Calculated properties

According to Boltzmann equation in the hybrid HSE06, with O's mass set to 40, dimolybdenum trioxide (Mo2O3) (R-3c, No. 167) (temperature: 300, mass of: O, mass: 40.0) (remark: without scattering by electrons) has a κL along b at 300 K (BTE, HSE06, one element's mass modified) of 27.83 W/(m·K) and a κ_lat,c (300 K, BTE, HSE06, mass substitution on one element) of 37.48 W/(m·K).
At the Boltzmann equation in the hybrid HSE06, with Gd's mass set to 56 level, GdCuO2 (R-3m) (temperature: 300, mass of: Gd, mass: 56.0) (remark: without scattering by spins) shows a κL along b at 300 K (BTE, HSE06, one element's mass modified) of 19.89 W/(m·K) and a κ_lat,c (300 K, BTE, HSE06, mass substitution on one element) of 30.50 W/(m·K).